Computed values

Task: estimate the SevenNet-0 (machine-learned potential) result for LaNbSe4 (C2/c).
Answer: energy of formation -1.18 eV per atom

Task: estimate the PET-OMat-S (machine-learned potential) result for AgMo (P4/nmm).
Answer: energy of formation 0.41 eV per atom

Q: What does MACE-MPA-0 (machine-learned potential) give for Ag2Au (R-3m)?
A: The energy of formation is -0.03 eV per atom.

Task: estimate the r2SCAN result for BP (Fm-3m).
Answer: energy of formation 0.73 eV per atom
Measurements on BP (phase not stated) find a formation enthalpy of -27.6 kcal/mol (298 K, crystalline, fluorine bomb calorimetry).